HfGeO4 in I41/a / an optimally tuned hybrid (PBE-based, with a spin-orbit correction) / computed excess of the least direct gap over the band gap, by the optimally tuned hybrid: 0.15 eV